DFT results

OH-terminated amorphous HfO2 (6.7 OH nm⁻²), Hf atom (in C4H13HfN2O; bonded to 2 N and O, and to 2 O of the surface) of the adsorbed product of the step O-Hf(NMe2)3* + H2O → O-Hf(NMe2)2(OH)* + HNMe2 (earlier: Hf(NMe2)4 binds at O-H and loses NMe2 as HNMe2), 0.84 nm⁻² coverage | HSE06 ΔSCF on r2SCAN+rVV10 geometries (remark: its lab check passed, but had no case like this; one small patch, and a learned potential made the glass; its calibration, in a metal, may not carry over; the product may have lower forms; less sure for a transition metal in a compound) | Hf 4f7/2 core ionization energy (relative to the vacuum level of the surface with no adsorbate, calibrated using one experimental peak): 20.30 eV